DFT results

bare Cu(100) surface, reacted MgCp2 (split into C5H5Mg (on Cu) and C5H5 (on Cu)), 0.99 nm⁻² coverage by r²SCAN on r²SCAN+rVV10 geometries (remark: other products may be lower) => work function with the adsorbate 4.25 eV
bare Co(0001) surface, reacted SiMe3(NHSiMe3) (split into C5H16NSi2 (on Co) and CH3 (on Co)), 0.68 nm⁻² coverage by r²SCAN on r²SCAN+rVV10 geometries (remark: other products may be lower) => work function with the adsorbate 4.31 eV